Q: What does MACE-MPA-0+D3(BJ) (machine-learned potential) give for C2 Ga1 V1 (P3m1) ([0001] axis strained uniaxially by -1.5%)?
A: The energy relative to the unstrained cell is 1.487 meV/atom and the uniaxial stress, positive in tension is -2.712 GPa.

Q: What does PBEsol give for Ga<sub>6</sub>N<sub>5</sub>P (P3m1, #156)?
A: The lattice constant a is 3.273 Å, the lattice constant c is 16.29 Å, the density is 5.706 g/cm³, the mean distance to the nearest neighbour is 1.979 Å, the shortest distance from Ga to its first shell of neighbours is 1.940 Å and the longest distance from Ga to its first shell of neighbours is 1.985 Å.